Calculated properties

| Crystal | Symmetry | Case | Theory | Remark | Valence band maximum below the vacuum level [eV] |
|---|---|---|---|---|---|
| BaCaFeN2(0 1 0) | C2/m, monoclinic | 4.9 Å thin film | DFT (r2SCAN) | not the ground state | 2.60 |
| CoPTe(1 0 0) | Pmn21, orthorhombic | 7.2 Å thin film | hybrid DFT (HSE06) | - | 4.94 |
| Pb2STe(11-20) | R3m, rhombohedral | 6.4 Å thin film | DFT (r2SCAN) | - | 4.83 |
| AsSeCl | P21/m, monoclinic | atomically thin sheet, 2-layer slab | rev-vdW-DF2 | - | 6.17 |
| BaCaCdAsBi(1 1 0) | Cmc21, orthorhombic | 8.9 Å thin film | SCAN+rVV10 | - | 3.48 |
| KP | P212121 | (100) surface, 15.0 Å film | SCAN | - | 2.48 |
| InAlAs2(11-20) | P3m1, trigonal | 4.1 Å thin film | HLE16 | - | 6.67 |
| Sb2S3 | P21/c, monoclinic | atomically thin sheet, 4-layer slab | optPBE-vdW | - | 5.84 |
| ScBi2AlO6(0 1 0) | P21/c, monoclinic | 5.6 Å thin film | hybrid DFT (HSE06) | - | 5.90 |
| Sc2Ge2Te5(0 1 0) | Cm, monoclinic | 11.7 Å thin film | hybrid DFT (HSE06) | - | 5.34 |
| BaMgH4(1 1 0) | Cmcm, orthorhombic | 3.9 Å thin film | HISS | - | 5.61 |
| CdHg4SSe4(0 1 0) | Imm2, orthorhombic | 8.6 Å thin film | DFT (PBEsol) | - | 5.39 |